GGA-PBEsol run on Nb2WVO8 [Cmm2], neutral O vacancy (site 4 of 4), 24-atom cell (remark: not the ground state) finished: D(E) averaged from about 0.4 eV below to about 0.4 eV above EF = 0.435 states/eV per atom, spin polarisation of the electronic states near the Fermi level = 10.65 %, total spin moment per cell = 4.5 μ_B, largest local spin magnetic moment μ_spin = 1.269 μ_B
GGA-PBE run on HfZr2TiN4 [#123] finished: D(E) averaged from about 0.4 eV below to about 0.4 eV above EF = 0.410 states/eV per atom
GGA-PBE run on GeSi2C2Sn [#156], arsenic on the tin site (site 1 of 2), 25% As finished: D(E) averaged from about 0.4 eV below to about 0.4 eV above EF = 0.145 states/eV per atom
GGA-PBE run on InAlSbAs [#31] finished: D(E) averaged from about 0.4 eV below to about 0.4 eV above EF = 0.027 states/eV per atom
GGA-PBE run on ZrMoS4 [P-6m2] (remark: doubtful: the average over energy may be far from the value at the Fermi level itself, and can even change the other way) finished: D(E) averaged from about 0.4 eV below to about 0.4 eV above EF = 0.182 states/eV per atom
GGA-PBE run on Sr2MgReO6 [#225], fluorine on the oxygen site, 1 in 24 finished: D(E) averaged from about 0.4 eV below to about 0.4 eV above EF = 0.333 states/eV per atom, spin polarisation of the electronic states near the Fermi level = 68.39 %, total spin moment per cell = 4.96 μ_B
LAK run on delta-tungsten mononitride [#187], carbon on the nitrogen site, 1 in 18 finished: D(E) averaged from about 0.4 eV below to about 0.4 eV above EF = 0.481 states/eV per atom
GGA-PBE run on Ga4Al4N4AsP3 [#160] finished: D(E) averaged from about 0.4 eV below to about 0.4 eV above EF = 0.090 states/eV per atom, enthalpy of mixing ΔH_mix from the R3m end members GaAlNP and GaAlNAs = 3.959 meV per atom
GGA-PBE run on WMoSi4 [P21/m] finished: D(E) averaged from about 0.4 eV below to about 0.4 eV above EF = 0.128 states/eV per atom
GGA-PBE run on ScNb2VB4 [#38], tantalum on the vanadium site, 1 in 4 finished: D(E) averaged from about 0.4 eV below to about 0.4 eV above EF = 0.439 states/eV per atom
LDA run on ordered PtS0.5Se1.5 [#6], gallium on the platinum site (next to 2 S and 4 Se), 1 in 8 finished: D(E) averaged from about 0.4 eV below to about 0.4 eV above EF = 0.228 states/eV per atom
PBE+D3(BJ) run on Ge3C2 [#8], boron on the carbon site (site 3 of 4), 12.5% B finished: D(E) averaged from about 0.4 eV below to about 0.4 eV above EF = 0.184 states/eV per atom